According to r²SCAN, a neutral vacant Ge site (site 2 of 2) in monoclinic ZrTiGe₂O₈ (P2) (24-atom cell) has a net spin moment of the cell of 4 μB and a largest spin moment on one atom of 0.719 μB.
According to GGA-PBEsol, a neutral vacant Mn site in cubic TaMnFeSn (F-43m) (32-atom cell) (remark: doubtful: the moment doesn't fit the electron count, so bands are partly filled on this k-mesh) has a net spin moment of the cell of 0.776 μB and a largest spin moment on one atom of 0.199 μB.
At the GGA-PBEsol level, a neutral vacant N site (next to 2 In, 3 Sc and 1 Y) in monoclinic YSc₂InN₄ (P2/m) (32-atom cell) (remark: doubtful) shows a net spin moment of the cell of 0.012 μB and a largest spin moment on one atom of 0.001 μB.
According to r2SCAN+D3(BJ), Se-site C (3-fold site) in laitakarite (Bi₄Se₃) (R-3m) (1 in 12) has a net spin moment of the cell of 0.000 μB and a largest spin moment on one atom of 0.000 μB.
At the r2SCAN+rVV10 level, O-site S (2-fold site) in monoclinic nickel pyrovanadate (C2/m) (1 in 21) shows a net spin moment of the cell of 12 μB and a largest spin moment on one atom of 1.674 μB.
At the HISS level, Ta-site Cr (site 1 of 2) in 4Hc-tantalum diselenide (1 in 12) (remark: doubtful: the cells may be in different spin or electronic states, so their differences needn't come from the stated change) shows a net spin moment of the cell of 4.826 μB.
At the GGA-PBEsol level, a neutral Mn-on-Zn antisite (6-fold site) in rhombohedral MnZn₂WO₆ (R3) (40-atom cell) (remark: not the ground state) shows a net spin moment of the cell of 25 μB and a largest spin moment on one atom of 4.035 μB.
At the optB88-vdW+U level, Pb-site Cu (site 2 of 2) in orthorhombic lead(II,IV) oxide (Pbam) (1 in 12) shows a net spin moment of the cell of 0.999 μB and a largest spin moment on one atom of 0.684 μB.
At the r2SCAN+rVV10 level, Hf-site W in cotunnite hafnia (1 in 8) shows a net spin moment of the cell of 2 μB and a largest spin moment on one atom of 1.021 μB.
At the r²SCAN level, a neutral vacant Lu site in double perovskite Sr₂LuNbO₆ (40-atom cell) shows a net spin moment of the cell of 3 μB and a largest spin moment on one atom of 0.515 μB.
According to TM, a neutral vacant Sb site in trigonal GaBPSb (P3m1) (36-atom cell) has a net spin moment of the cell of 0.997 μB and a largest spin moment on one atom of 0.109 μB.
According to HSE, the neutral Li interstitial in monoclinic Sr₄P₂ClBr (P2/m) (32-atom cell) (remark: doubtful) has a net spin moment of the cell of 0.000 μB and a largest spin moment on one atom of 0.000 μB.
At the r²SCAN level, Al substituting for Zn (next to 4 Ir and 4 Zn) in TaIrZn2 (F-43m) (1 in 16) (remark: doubtful: the moment doesn't fit the electron count, so bands are partly filled on this k-mesh) shows a net spin moment of the cell of 0.778 μB and a largest spin moment on one atom of 0.074 μB.
At the PBEsol+SOC level, S-site As in rhombohedral CsAcS₂ (R-3m) (1 in 14) shows a net spin moment of the cell of 0.958 μB, a largest spin moment on one atom of 0.285 μB and a largest orbital moment on one atom, in size of 0.051 μB.
According to r²SCAN, Br-site I (site 1 of 4) in orthorhombic molybdenum tribromide (Pmmn) (1 in 24) has a net spin moment of the cell of 0.000 μB and a largest spin moment on one atom of 2.054 μB.
According to r²SCAN, Ge-site Be in thortveitite-type scandium pyrogermanate (1 in 6) has a net spin moment of the cell of 2 μB and a largest spin moment on one atom of 0.477 μB.
According to GGA-PBEsol, P-site S (site 1 of 3) in trigonal Al₂B₆N₅P₃ (P3m1) (8.33% S) (remark: doubtful) has a net spin moment of the cell of 0.213 μB and a largest spin moment on one atom of 0.003 μB.
At the GGA-PBEsol level, Al-site Si (site 1 of 5) in trigonal ScAl₅N₆ (P3m1) (1 in 20) shows a net spin moment of the cell of 1 μB and a largest spin moment on one atom of 0.090 μB.
At the r²SCAN level, In-site Ni in delafossite copper indium oxide (1 in 7) shows a net spin moment of the cell of 1 μB and a largest spin moment on one atom of 1.589 μB.
At the DD-r2SCANH level, the neutral Li interstitial in trigonal Sn₃Br₂I₄ (P-3m1) (36-atom cell) (remark: doubtful) shows a net spin moment of the cell of 0.000 μB and a largest spin moment on one atom of 0.040 μB.
At the r²SCAN level, a neutral Br self-interstitial in hexagonal cesium magnesium bromide (P6₃/mmc) (30-atom cell) shows a net spin moment of the cell of 1 μB and a largest spin moment on one atom of 0.366 μB.
At the GGA-PBEsol level, Hg-site In in tetragonal AgCuHgSiSe₄ (I-4) (1 in 4) (remark: doubtful) shows a net spin moment of the cell of 0.090 μB and a largest spin moment on one atom of 0.017 μB.
At the r2SCAN+D3(BJ) level, Al-site Sn in beta-aluminum titanate (Cmcm) (1 in 12) (remark: doubtful) shows a net spin moment of the cell of 0.102 μB and a largest spin moment on one atom of 0.261 μB.
At the GGA-PBEsol level, a neutral Pb self-interstitial in rhombohedral K₂PbCr₂O₈ (R-3m) (26-atom cell) shows a net spin moment of the cell of 2 μB and a largest spin moment on one atom of 0.640 μB.